Computed values

crystal, symmetry, system, theory, remark, result
near-interface N vacancy in Si2N2O/Si(001), -, "4.3 Å into a-Si2N2O from interface 1, 3 Si neighbors, EF = E_VBM(Si), N2 molecule reference", HSE06, one site in one model; not checked against measurements, E_form(q = +1) 3.17 eV; E_form(q = 0) 3.47 eV; E_form(q = -1) 4.52 eV
an O vacancy in amorphous In-Ga-Zn oxide (In:Ga:Zn = 5:1:6), -, "26 sampled sites that can trap electrons, Fermi level at the conduction band minimum", HSE06, a learned potential made the glass; not checked against measurements, percentage of sites favoring the +2 charge state energetically 77 %; percentage of sites favoring the 0 charge state energetically 23 %
hydroxylated alpha-phase Al2O3 (0001) with 15.3 × 10¹⁴ bridging OH groups per cm², -, "Zr atom (bonded to 4 O, and to 3 O of the surface) of intact adsorbed Zr(OMe)4, adsorption density 0.73 nm⁻²", HSE06 ΔSCF on r²SCAN+rVV10 geometries, not checked against measurements; less sure for a transition metal in a compound, core-level Zr 3d5/2 binding-energy shift (relative to Zr bonded to 4 O in gaseous Zr(OMe)4) -1.43 eV
Al2O3 on 4H-SiC(0001), -, O atom (bonded to 3 Al at 1.77 to 1.86 Å; 3.1 Å from the defect's centre; 3.0 Å into the amorphous Al2O3 from the interface at the Si face (0001) of 4H-SiC) at an O vacancy (charge +2; 2.9 Å into the amorphous Al2O3 from the interface at the Si face (0001) of 4H-SiC) in a stack, PBEsol ΔSCF on HSE06 geometries, atoms' shifts narrowly missed their lab check; one small model of the interface; includes a wider rearrangement of the stack; atoms move off their sites, "EB − ⟨EB⟩ for O 1s (average taken inside the amorphous Al2O3 without the defect) 0.60 eV; initial-state part of ΔEB(O 1s) w.r.t. the mean EB of interior sites in amorphous Al2O3 with the defect absent 0.73 eV; total minus initial-state O 1s BE shift, both measured from the mean line inside the amorphous Al2O3 with the defect absent -0.13 eV"
β-silicon nitride, -, "Al_Si-Hf_Si associate, charge 0, spin 1/2, about Cs symmetry, nucleus: Hf with 5 N at 1.97 to 2.78 Å, part of the defect, 2.02 Å from the atom with the most spin", HSE06, -, spin-up minus spin-down electron count in the atom's Voronoi cell -0.008 electrons; PAW-sphere s spin population of the atom -0.001 electrons; p-projected spin magnetization within the atom's PAW sphere 0.002 electrons; atomic d spin population ρd (PAW sphere) -0.013 electrons
the gas-phase reaction CH3CH2NCH2 → C2H4 + CH2NH, -, -, r²SCAN+rVV10//PBE0-D3(BJ), not checked against measurements, enthalpy change for the reaction at 298 K 102.6 kJ/mol
aqueous oxidation of the Si-H bond of Si-H on the dimer of a nine-atom cage cut from Si(100) and capped with H (a cluster model of silicon) by H2O2 with HF, -, "3 more explicit waters, c(etchant) = 1 mol/L, etchant preassembled, oxidation in one step", LC-ωPBE-D3(BJ)/SMD//B3LYP-D4, this method missed its lab check; the change with temperature is unreliable, "log₁₀(k_TST/s⁻¹) per bond (80 °C, [preassociated etchant] = 1 M) -12.1"
amorphous SiBCN with 8% H (modelled as Si28B24N54C8H10), -, "reaction Si-C + CH3OH → Si-OCH3 + H-C of one molecule with one Si-C bond, at one 1.82 Å bond picked for a low transition state, with the attacked Si bonded to 3 N and 1 C, and the leaving C to 1 B and 2 Si at angles of 106° and 133° to the bond", rev-vdW-DF2 on r²SCAN+rVV10 geometries, the same calculation in r2SCAN+rVV10 missed its lab check on reaction energies; the glass is a bond-switching model; other bonds change too; this glass's gap and easiest reactions may be those of defects; the attacked bond doesn't fully break; counted from a lower form of the glass, reaction energy relative to the gas-phase molecule and the pristine glass (negative = exothermic) -0.88 eV
"SiH2I2(ads) → SiHI2(ads) + H(ads) on C54 TiSi2(111) (Si termination, CH3 precoverage 10.3 nm⁻²)", -, 1.36 nm² of surface per periodic cell, r²SCAN+rVV10//rev-vdW-DF2, "the same calculation in rev-vdW-DF2 missed its lab check on clean surfaces' barriers; the surface itself rearranges; the layer rearranges into a lower form than its reference; the layer has a lower arrangement that the search missed; counts from the reactant's rearranged layer; may include a further rebuilding of the surface; the barrier may be too low, as DFT didn't follow the whole path", "forward barrier Ea,fwd, referenced to the adsorbed reactant 1.49 eV"
Mg/Hf co-substituted wurtzite-type AlN with cation fractions x_Mg = 12.5% and x_Hf = 12.5% and the dopants successively filling adjacent cation planes normal to [0001], -, "lowest unconstrained ferroelectric switching pathway identified for 48 f.u., Al36Mg6Hf6N48 supercell, zero external stress", r²SCAN+rVV10, -, volume per cation at the transition state 22.86 Å³; ratio of lattice constants c/a at the transition state 1.644; theoretical Eg (at the transition state) 2.78 eV
As3≡Ga• dangling bond near the Al2O3/In0.5Ga0.5As(110) interface, -, "1.2 Å into the In0.5Ga0.5As from interface 1, the upper (110) face of In0.5Ga0.5As against Al2O3, total charge +1, reaction: Ga-H + H in a bond of the channel → bare Ga + H2", r²SCAN + harmonic transition-state theory, one path at one site in one model; the bonds that change differ from those named; the reactants have a lower arrangement; only H's modes are counted; no tunnelling; not checked against measurements, "forward-rate isotope ratio, H over D, at T = 125 °C 2.2; forward-rate isotope ratio, H over D, at T = 400 °C 1.8"
wurtzite GaN with 4.17% Be and 4.17% Si on the cation sublattice, -, "zero pressure, one Ga44Be2Si2N48 SQS", HSE06, not checked against measurements, c-axis longitudinal acoustic velocity with piezoelectric stiffening 8.32 km/s
additional Cl atom in a-Ta50C25N25, -, "one cell, deepest site, neighbors: Ta (2.49 Å), Ta (2.53 Å), Ta (3.08 Å), ZPE excluded", PBEsol on rescaled r²SCAN geometries, "not checked against measurements; a site's energy may be too low, if the glass itself settled; a most stable site has a host atom moved to another place, and a lower one may have been missed; a learned potential made the glass", energy change per atom on dissolving from Cl2 gas into the most stable site -1.64 eV
isolated Au atom adsorbed on the bare (10-10) facet of wurtzite ZnO, -, -, transition-state theory on HSE06//r²SCAN+rVV10 with r²SCAN+rVV10's prefactor, the same calculation in r2SCAN+rVV10 missed its lab check on barriers, "rate constant k_hop(25 °C) per path, easiest direction 620000 s⁻¹; rate constant k_hop(100 °C) per path, easiest direction 1.2e+07 s⁻¹; rate constant k_hop(250 °C) per path, easiest direction 3.4e+08 s⁻¹; rate constant k_hop(400 °C) per path, easiest direction 2.2e+09 s⁻¹"
zinc-blende gallium phosphide, "F-43m, cubic", "Re_Ga defect, atoms exchanged with reservoirs of the pure elements", HSE06, a hybrid suits this metal reservoir poorly; not checked against measurements, formation energy for EF in the middle of the band gap 2.48 eV; lowest-formation-energy charge state at midgap 0.00 e; defect formation energy of the +1 charge state for EF at the valence band edge 2.12 eV; defect formation energy of the 0 charge state for EF at the valence band edge 2.48 eV; defect formation energy of the -1 charge state for EF at the valence band edge 4.22 eV
unmodified NiAl (110) surface, -, "ordered monolayer of the amine C18H39N (R-NH2 → RNH2*, R = octadecyl), 3.46 molecules per square nanometre, with 2 in the computational cell", rev-vdW-DF2, -, "number of gauche torsions along the tails, Ng 0 per cell; number of adsorbate–surface bonds averaged over the molecules 1 per molecule; mean bond length between adsorbate N and surface Al 2.13 Å"
tetragonal lanthanum disilicide, "I41/amd, tetragonal", O_i-V_Si associate, PBEsol, not checked against measurements, "E_f − E_f,min for O sites, La-rich limit bounded by zero native defect formation energy 0.00 eV; E_f − E_f,min for O sites, Si-rich limit bounded by zero native defect formation energy 1.31 eV; defect formation energy relative to the lowest-energy O site, with chemical potentials halfway between their extremes 0.58 eV"
amorphous InZnO_x (In/Zn = 1/5), -, "O atom (bonded to 4 Zn; 3.76 Å from the defect) at interstitial H (charge +1; as a hydroxyl; nearest metals Zn at 2.2 Å, Zn at 2.4 Å, Zn at 2.4 Å, Zn at 2.7 Å and In at 2.7 Å)", HSE06 on r²SCAN geometries, such values missed their lab check; a learned potential made the glass; includes a lasting rearrangement of the glass, NQCC C_Q for ¹⁷O 1.82 MHz
adsorbate-free W(110), -, "band of the antisymmetric W-C stretch of C bonded to O and three W (one mode per cell) at the reacting site after the step Ru(dmbd)(CO)3 → Ru(dmbd)(CO)2* + CO* (dmbd = 2,3-dimethylbutadiene), cell covering 1.1 square nanometres", PBEsol, such values missed their lab check in r2SCAN+rVV10; the product may have lower forms, harmonic wavenumber 429 cm-1
formation of SiH3SiH2* and H* from Si2H6* on the Co/Si-terminated CoSi(100) slab with PF3 preadsorbed at a surface density of 4.3 nm⁻², -, 1.17 nm² of surface per periodic cell, r²SCAN+rVV10//rev-vdW-DF2, not checked against measurements; the slab's lower magnetic state isn't used, ΔrE for separately adsorbed species -0.15 eV
OAc⁻ + SiF3 fragmentation channel in DEA to gaseous SiF3(OAc), -, -, CCSD(T)//ωB97X-D3(BJ), not checked against measurements, 0 K thermochemical limit for the reaction 2.24 eV
the gas-phase protolysis WF3I3 + HI → WF2I4 + HF, -, -, PBE0-D3(BJ)//ωB97X-D3(BJ), the same calculation in ωB97M-V missed its lab check on activation energies, ΔH‡(298 K) relative to separated reactants on the singlet surface 69.9 kJ/mol
amorphous Ga-Zn oxide (Ga:Zn = 2:1), -, O atom (of those within 4 Å) whose 1s level changes most at interstitial H (charge -1), HSE06 ΔSCF on r²SCAN geometries, "not checked against measurements; a learned potential made the glass; without the cell's charged background, about 0.2 eV higher per unit of positive charge; some sites include a lasting rearrangement of the glass; most sites probably have a lower form", "mean O 1s core-level binding-energy shift over 32 sites (relative to the O mean in the defect-free film) -0.31 eV; lowest of 32 site-resolved oxygen 1s binding-energy shifts, with the oxygen mean in the defect-free film taken as zero -1.13 eV; XPS binding-energy shift of O 1s from the oxygen average in the defect-free film (highest value among 32 sites) 0.76 eV; O 1s core-level shift (CLS) from the mean O 1s binding energy of the defect-free film, averaged over the 14 sites with 2 Ga and 1 Zn nearest neighbours -0.41 eV; O 1s core-level shift (CLS) from the mean O 1s binding energy of the defect-free film, averaged over the 4 sites with 2 Ga and 2 Zn nearest neighbours -0.05 eV; O 1s XPS binding-energy shift from the element's average in the defect-free film (mean over the 7 sites 3-fold coordinated by Ga) -0.01 eV"
wurtzite indium nitride, -, "C_In defect, q = +1, C displaced from the lattice site after relaxation", HSE06, "from a small supercell, whose images affect the defect strongly", d(C–N) for the nearest N atom among the neighbours of C and of its original site 1.40 Å; d(C–N) for the 2nd–3rd closest N neighboring C or its starting site 1.42 Å; C–N distance (4th nearest N among the neighbors of C and of its original site) 3.10 Å
cubic Y2O3, Ia-3, "Ge on Y's site next to Ge on Y's site, charge -1, spin 1/2, on the Y site with 6 O at a mean 2.28 Å and the Y site with 6 O at a mean 2.28 Å, about C1 symmetry, nucleus: O with 1 Ge at 1.78 Å and 2 Y at 2.22 to 2.50 Å, 1.78 Å from the atom with the most spin", HSE06, this charge is never the stable one, isotropic ¹⁷O HFCC -49.1 MHz; anisotropic ¹⁷O hyperfine coupling constant b (A∥ = a + 2b) -18.0 MHz; ¹⁷O quadrupolar coupling constant CQ -5.20 MHz; η_EFG 0.38; spin-up minus spin-down electron count in the atom's Voronoi cell 0.102 electrons; PAW-sphere s spin population of the atom 0.006 electrons
wurtzite aluminum nitride, -, "Al vacancy, q = -3", HSE06 (partly with r²SCAN force constants) + T-matrix, not checked against measurements; the defect's scattering is probably a little low; a charged defect's resonance can depend on the cell's size; a lower structure may have been missed; this charge state may not be the stable one, "ν_res, lowest resonant scattering frequency of phonons, sharp or broad, from phase shifts 3.7 THz"
bare Mo(110), -, "band of the C-C stretch of CH bonded to two C and two Mo (mixed with the bend of CH bonded to two C and three Mo; bend of CH bonded to two C and two Mo; one mode per cell) at the reacting site after the step Pt(MeCp)Me3 → Pt(MeCp)Me2* + Me*, 1.1 nm² cell", r²SCAN+rVV10, "other bonds also changed, which the equation doesn't show; the product may have lower forms", d_avg of the bonds involved in the stretching mode 1.525 Å; axial component of the bond's Cartesian interatomic force constant 13.2 eV/Å²; share of the assigned vibration in the band 29 %
amorphous silicon oxycarbide with 9% C and no H (modelled as Si42C10O64), -, "reaction Si-C + HBr → Si-Br + H-C of one molecule with one Si-C bond, at one 1.97 Å bond picked for a low transition state, with the attacked Si bonded to 2 O and 2 C, and the leaving C to 4 Si at angles of 84°, 104° and 129° to the bond, with the molecule beside it, before it reacts", r²SCAN+rVV10, the glass is a bond-switching model, Bader atomic charge Q of the attacked silicon centre 3.02 e; leaving C Bader charge -2.68 e; net atomic charge of the molecule's Br from Bader analysis -0.15 e; atoms-in-molecules (AIM) net charge of the transferred hydrogen 0.17 e
adsorbate-free Rh(111), -, "band of the symmetric Hf-Cl stretch of Cl bonded to Hf and Rh (one mode per cell) at the reacting site after the step HfCl4 → HfCl3* + Cl*, cell covering 1.0 square nanometres", PBEsol, such values missed their lab check in r2SCAN+rVV10; the product may have lower forms, harmonic wavenumber 310 cm-1
amorphous In-Ga-Zn oxide (In:Ga:Zn = 4:1:1), -, "Zn atom (bonded to 4 O; 3.56 Å from the defect) at an O vacancy (charge 0; the missing O was bonded to 2 In, 1 Ga and 1 Zn; nearest metals Zn at 1.7 Å, Ga at 1.7 Å, In at 2.4 Å, In at 2.4 Å and Ga at 3.3 Å)", HSE06 on r²SCAN geometries, such values missed their lab check; a learned potential made the glass, C_Q(⁶⁷Zn) -14.7 MHz
a free-standing (110) film of 4 cation layers cut from non-polar orthorhombic (Pbcn) Hf0.5Zr0.5O2, -, "indexed on a 5.0 × 5.7 × 5.2 Å cell, Hf and Zr in alternate planes, with 3 H2O taken up on each face per 39 Å² cell", r²SCAN+rVV10, not checked against measurements, energy of the parent bulk crystal relative to the bulk monoclinic (P21/c) phase 131.8 meV per cation
a regular Si-Si bond with added 2 Cl near the interface of nitrided SiO2 on Si(001), -, 1.2 Å into the Si from interface 1, HSE06, one site in one model; a metastable level; includes a wider rearrangement of the stack; the defect moves or rebonds away from this site; this method missed its lab check, (+2/+1) charge transition level above the Si VBM 0.43 eV